1. slab of Ge(110) whose top-layer atoms are each capped with one H, etch step (*Ge)(*GeH)2Ge(OH) + H2O(g) + NH3(g) → (*GeH)2Ge(OH)2 + *GeH + NH3(g) (H2O breaking the Ge-Ge back bond, with NH3 as the proton's relay), 1.36 nm² surface cell: HSE06-D3(BJ)//r2SCAN+rVV10 (remark: r2SCAN+rVV10 missed its lab check on barriers; a higher saddle may lie on the way; the saddle covers only a later part of the step) forward barrier from the adsorbed state 2.00 eV, TS energy relative to isolated reactants 1.15 eV
2. α-cristobalite SiO2(101) with 4.9 single silanols per nm², reaction O-Cu(hfac)* + N2H4 → O-Cu(NHNH2)* + Hhfac (co-reactant's ligand exchange; following O-H* + Cu(hfac)2 → O-Cu(hfac)* + Hhfac; the grafted Cu is bonded to one O of the surface), 1.63 nm² cell: rev-vdW-DF2//r2SCAN+rVV10 (remark: r2SCAN+rVV10 missed its lab check on barriers) E$_{a}$ (relative to the adsorbed state) 1.28 eV, E$_{TS}$ relative to separated reactants -0.17 eV, reverse barrier height with respect to the products in their adsorbed state 0.09 eV, E$_{a}$,overall incl. desorption (largest energy increase from any state to a later one) 1.38 eV
3. a-Si$_{3}$N$_{4}$ with 4.3 NH$_{2}$/nm² and 4.3 NH/nm², etch step (*N)SiF3 + HCl(g) → *NH + SiClF3(g) (HCl breaking the last Si-N back bond; once the site has reacted with 2 HF), at the silicon atom originally bound to fluorine at 1.57, 1.58 and 1.59 Å and to nitrogen at 1.68 Å, with the 1.68 Å bond being cleaved, 1.16 nm² slab model: HSE06-D3(BJ)//r2SCAN+rVV10 (remark: r2SCAN+rVV10 missed its lab check on barriers; a higher saddle may lie on the way; a proton is already shared or passed in the adsorbed state; its edge-sharing tetrahedra may be unusually reactive; one patch of a glass that a learned potential made; one site of one small amorphous model; the reference surface relaxed to a lower form; the surface is metastable, as it has a lower form) forward barrier from the adsorbed state 3.30 eV